crystal	system	method	classical barrier for nonradiative hole capture in charge state 0 [eV]
columbite-type magnesium niobate	F substituting for O, Wyckoff position 8d at (0.08, 0.12, 0.59)	r²SCAN with HSE06 band edges	2.69